DFT (PBE) gives ordered GaAl$_{0.5}$In$_{0.5}$O$_3$ (space group Cm) an average electron effective mass of 0.25 m0.
PBE+D3(BJ) gives an ultrathin sheet of Ge1 P1 (space group C2/m) (layer count 2) an average electron effective mass of 0.33 m0.